TaN (P63/mmc), (10-10) surface, 10.2 Å film by DFT-PBE -> average DOS within approximately ±0.2 eV of the Fermi level 0.404 states/eV per atom
PdNi$_3$, (110)-oriented slab, about 8 Å thick ({111} on the underlying cubic axes) by DFT-PBE -> average DOS within approximately ±0.2 eV of the Fermi level 1.693 states/eV per atom, electron spin polarization in an energy window around E$_F$ -80.30 %, largest local magnetic moment (spin contribution) 0.751 μ_B
L21 ScAu$_2$In by WC -> average DOS within approximately ±0.2 eV of the Fermi level 0.459 states/eV per atom, ⟨v$_F$⟩ 7.223 10⁵ m/s
ZrAl$_3$, (100)-oriented slab, about 8 Å thick, with Ir for the outermost Al by DFT-PBE -> average DOS within approximately ±0.2 eV of the Fermi level 0.704 states/eV per atom